Calculations on a surface Ta atom (bonded to 5 N, and to Cl of the adsorbate; 0.7 Å below the adsorbate-free surface's top heavy atom; one of 2 alike) beside intact adsorbed WCl5 on clean, distorted cubic TaN(100) surface (coverage 0.65 per nm²) with r2SCAN+rVV10 (remark: the thin slab distorts; the surface is metastable, as it has a lower form) yield a minimum bond distance r_min(Ta–N) of 2.14 Å, a maximum bond distance r_max(Ta–N) of 2.28 Å and a Ta–Cl bond length to the adsorbate of 2.46 Å.